Simulation summary

formula & space group & method & result \\
\hline
Ag₅Au₃S₄ & P1 & DFT (r2SCAN) & volume per atom 21.0 Å^3/atom \\
Hf₅S₈ & C2/m & DFT (r2SCAN) & wavelength of the dip in reflectivity 550 nm; reflectance at the dip 14 % \\
RhPSe & P2₁3 & hybrid DFT (HSE06) & computed energy gap 1.85 eV \\
Ti₂TaAl & Cmcm & DFT (r2SCAN) & E_f -0.27 eV per atom \\
Sr2PdZn3Ge4 & P-4m2 & DFT (r2SCAN) & mean Bader charge on strontium atoms 1.39 e; mean Bader charge on palladium atoms -0.65 e; mean Bader charge on zinc atoms 0.03 e; mean Bader charge on germanium atoms -0.55 e \\
TlSbH₂F₈ & C2/m & r2SCAN + spin-orbit coupling & valence-band spin splitting 0.00 meV; coefficient α of the SOC-induced valence-band spin splitting 0.00 eV Å; conduction-band spin splitting 0.00 meV; spin-splitting parameter α of the conduction band 0.00 eV Å \\
CaAg₂CuF₆ & P2₁/c & DFT (r2SCAN) & ratio of bulk to shear moduli (K/G) 3.67; longitudinal sound velocity vL 4.33 km/s; vt 1.94 km/s; vm 2.18 km/s; T_Debye 271 K; glass limit of κ_lat 0.79 W m-1 K-1 \\
NaIn₂SbO₆ & R3 & DFT (r2SCAN) & hole effective mass mh* in the (001) plane 4.8 mₑ; effective hole mass along the crystallographic c axis 7.9 mₑ \\
Zr₄FeCo₃ & I4/mmm & DFT (r2SCAN) & E_f -0.26 eV per atom \\
C₁₇H₁₅ClO₃S & P-1 & r2SCAN+rVV10 shifted to the HSE06 gap & refractive index at 589 nm in a direction 32° from the a axis 1.72; index of refraction at 589 nm for light polarized 25° from the c-axis 1.85; n(589 nm) at 43° from the b axis 2.01 \\
YPt₄B & P6/mmm & DFT (r2SCAN) & bulk modulus B0 203 GPa \\
Mn₄ZnSiC₂ & P-6m2 & DFT (r2SCAN) & 2p orbital population per C atom (occupied states) 3.4; normalized first moment of the occupied C 2p projected density of states about EF -5.39 eV \\
Sr₂Au₅Ge & I4mm & DFT (r2SCAN) & electronic density of states at the Fermi level N(EF) 0.26 per eV per atom \\
La₃CoIn₃Sn₂ & P-62m & DFT (r2SCAN) & dNN(Co–In) 2.90 Å; dNN(La–Co) 3.00 Å; dNN(In–Sn) 3.09 Å \\
Ti3Rh2In3 & P-62m & DFT (r2SCAN) & average Bader volume of Ti 10.9 Å³; average Bader volume of Rh 21.4 Å³; average Bader volume of In 21.8 Å³ \\
Bi3Te2Se2 & C2/m & r2SCAN+rVV10 & 6s-projected local density of states at the Fermi level per eV per bismuth atom 0.010; 6p-projected local density of states at the Fermi level per eV per bismuth atom 0.59; 5s-projected local density of states at the Fermi level per eV per tellurium atom 0.033; 5p-projected local density of states at the Fermi level per eV per tellurium atom 0.17; 4p-projected local density of states at the Fermi level per eV per selenium atom 0.12 \\
Ni₄BP & P4/mmm & DFT (r2SCAN) & CIE 1976 lightness 78; CIELAB a* (+ red, − green) 5; b* 4; CIE 1976 a,b chroma 6 \\
EuZrSi₃O₉ & P-6c2 & DFT (r2SCAN) & average Bader volume of Eu 21.1 Å³; average Bader volume of Zr 10.1 Å³; average Bader volume of Si 2.8 Å³; average Bader volume of O 16.5 Å³ \\
Hf₂Co₃Ni & R-3m & DFT (r2SCAN) & ε′(633 nm) -3.0; imaginary relative permittivity (2nk) at 633 nm 31 \\
Rh₂Zn₃Ga₂ & C2/m & DFT (r2SCAN) & interband contribution to ε2 at 3 eV 18; interband contribution to ε2 at 5 eV 13 \\
NaH₅P₂O₆ & Cc & DFT (r2SCAN) & average electron effective mass 1.20 mₑ \\
RbNiUSe3 & Cmcm & r2SCAN+rVV10 & normalized first moment of the occupied U 5f projected density of states about EF -0.78 eV; 4p orbital population per Se atom (occupied states) 4.6; normalized first moment of the occupied Se 4p projected density of states about EF -3.21 eV \\
Sc3GeTe2 & C2/c & DFT (r2SCAN) & 46 component of the elastic stiffness tensor in Voigt notation 15.3 GPa \\
C₆H₈O₃ & P2₁/c & r2SCAN+rVV10 shifted to the HSE06 gap & static index of refraction (electronic only) 1.62; electronic part of the relative permittivity (εel) 2.61; refractive index n (λ = 589 nm) 1.63; Δn (long-wavelength limit) 0.074; refractive-index anisotropy at 589 nm 0.078; νd 61 \\